Simulation summary

Within r²SCAN, tetragonal europium orthoniobate (remark: the magnetic order is undecided) is found to have a magnetic moment per atom of 1.00 Bohr magnetons per atom.
Within r²SCAN+rVV10, Cl$_{6}$Cu$_{2}$Sr (P$\bar{1}$) is found to have a site magnetic moment (max.) of 0.57 μ_B, a magnetization of 0.00 T and an energy of the lowest non-ferromagnetic order relative to the ferromagnetic state of -2 meV per magnetic atom.
C$_{2}$IrN$_{2}$Zn (Cmcm) was studied in r²SCAN, where its ΔH$_{f}$ equals 0.24 eV/atom.
CoCrPt$_{2}$ (P4/mmm) was studied in r²SCAN, where its bulk elastic modulus equals 198 GPa.